Computed values

Calculations on BaCu3Ru4O12 (Im-3, No. 204) with GGA-PBE yield a density of 7.150 g/cc, a nearest-neighbor distance averaged over all atoms of 2.000 Å, a unit-cell edge length a of 7.544 Å and an avg. NN distance at the Ba site (12 neighbors) of 2.730 Å.
With GGA-PBEsol, we obtain for Al2PSb (R3m, No. 160) a density of 3.502 g/cc, a nearest-neighbor distance averaged over all atoms of 2.446 Å, a unit-cell edge length a of 4.099 Å, a cell parameter along the c axis of 20.20 Å and an avg. NN distance at the Al site (4 neighbors) of 2.520 Å.
With rev-vdW-DF2, we obtain for Ge2Pb5C5 (P3m1, No. 156) a density of 9.085 g/cc, a nearest-neighbor distance averaged over all atoms of 2.358 Å, a unit-cell edge length a of 3.221 Å, a cell parameter along the c axis of 25.25 Å and a mean first-shell distance at the Pb site of 2.996 Å.
With GGA-PBE, we obtain for Cd3SSe2 (Immm, No. 71) a density of 6.443 g/cc, a nearest-neighbor distance averaged over all atoms of 2.793 Å, a unit-cell edge length a of 3.986 Å, a unit cell dimension b of 5.667 Å, a cell parameter along the c axis of 12.03 Å and an avg. NN distance at the Cd site (6 neighbors) of 2.830 Å.
With GGA-PBE, we obtain for VPdNi (Imm2) a density of 9.175 g/cc, a nearest-neighbor distance averaged over all atoms of 2.577 Å, a unit-cell edge length a of 2.690 Å, a unit cell dimension b of 3.597 Å, a cell parameter along the c axis of 8.084 Å and an avg. NN distance at the Pd site (12 neighbors) of 2.655 Å.
With GGA-PBEsol, we obtain for CoPdGe (P4/nmm, No. 129) a density of 9.915 g/cc, a nearest-neighbor distance averaged over all atoms of 2.380 Å, a unit-cell edge length a of 3.571 Å, a cell parameter along the c axis of 6.250 Å and an avg. NN distance at the Co site (12 neighbors) of 2.586 Å.
With r2SCAN meta-GGA, we obtain for fluorite-type lanthanum dihydride (Fm-3m, No. 225) a density of 5.165 g/cc, a nearest-neighbor distance averaged over all atoms of 2.450 Å, a unit-cell edge length a of 5.659 Å and an avg. NN distance at the La site (8 neighbors) of 2.450 Å. Measurements on it find a density of 5.14 g/cm³ (fcc) and a = 5.666 Å (fluorite, 298 K).
With PBE+D3(BJ), we obtain for Re2Mo2S7Se (P3m1, No. 156) a density of 6.936 g/cc, a nearest-neighbor distance averaged over all atoms of 2.405 Å, a unit-cell edge length a of 3.164 Å, a cell parameter along the c axis of 23.97 Å and an avg. NN distance at the Re site (6 neighbors) of 2.397 Å.